C8H6Se2 [P21/c], at 3 GPa by HISS -> calculated energy gap 3.08 eV
delta-Ni<sub>5</sub>Ga<sub>3</sub> by HSE -> calculated energy gap 0.00 eV
Cu1 O1 S1 Sc1 [R-3m, #166] by r²SCAN -> V/N 13.7 A^3/atom
Hf2 Pt1 S4 Se2 [Cm, #8] by rev-vdW-DF2 -> ⟨d⟩ from the Pt site to its 6 NNs 2.463 Å